DFT results

Compound, Symmetry, Case, Functional, Remark, Result
tetragonal IrV8(100), I4/mmm, 13.3 Å thick, r2SCAN, -, γ_surf 3.13 J m⁻²
A15 IrNb3, -, "Lu_{Nb} defect, dopant: Lu, 8.33%", r2SCAN, -, N(E) within ~0.4 eV of E_F 0.623 states/eV per atom
tetragonal MoV2O6, P4_2/mnm, -, PET-OMat-S (machine-learned potential), doubtful: it relaxed to a cell whose proportions differ from the given one's by over 8%, lowest optical phonon frequency at Γ (imaginary shown as negative) 137.3 cm⁻¹
VZnPt7, Imm2, -, PBEsol, -, formation enthalpy -0.35 eV per atom
triclinic BiCuBaTe3, P-1, "Ti_{Bi} defect, site fraction 1/6", r2SCAN, -, "cell parameter a 4.449 Å; lattice parameter b 9.492 Å; c 9.779 Å; doped-site bond distance d_avg, averaged over the 6 nearest neighbours 2.915 Å; ΔV_atom/V_atom -2.031 %"
In6Al2P7Sb, R3m, "neutral In vacancy (site 6 of 6), 48-atom cell, from the pure elements", r2SCAN, -, E_f 4.22 eV
orthorhombic Bi6O3GeS5, Cmme, intermediate pair, BEEF-vdW, doubtful, total spin moment per cell 1.999 μ_B; highest spin magnetic moment among all atomic sites 0.271 μ_B
monoclinic In4AsNSb2, Pm, -, PET-OMat-S (machine-learned potential), -, longitudinal sound speed in the polycrystalline material 3.626 km/s; polycrystalline transverse sound velocity 1.947 km/s; Debye characteristic temperature from elastic data 211.4 K